Computed values

## KSrGeO₃F (P6̄m2)
LDA results
remark: doubtful
orientationally averaged effective hole mass (harmonic average): 1.310 m_0

## Ag₂GaBiGeO₆ (C2)
r2SCAN results
orientationally averaged effective hole mass (harmonic average): 1.780 m_0
median energy of optical excitations: 6.459 eV

## Be3HgS4 (P-43m)
SCAN results
orientationally averaged effective hole mass (harmonic average): 0.527 m_0

## Ga₃Al₅PAs₇ (R3m)
r2SCAN results
orientationally averaged effective hole mass (harmonic average): 0.251 m_0